Computed values

At the r2SCAN level, monoclinic SnAgBaNaTe2S2 (C2) (remark: doubtful: the cell and its end members may not have kept one structure) shows a mixing enthalpy with respect to I-4 NaBaAgSnS4 and I-4 NaBaAgSnTe4 of 17.45 meV atom⁻¹.